HSE06 hybrid DFT predicts that CdSn<sub>6</sub>Te<sub>8</sub>Zn (I4/mmm, no. 139) (remark: doubtful: it includes the strain energy of another functional's geometry) has an E<sub>mix</sub> (ref. CdSn<sub>3</sub>Te<sub>4</sub> and ZnSn<sub>3</sub>Te<sub>4</sub>, both P4/mmm) of -0.489 meV atom⁻¹.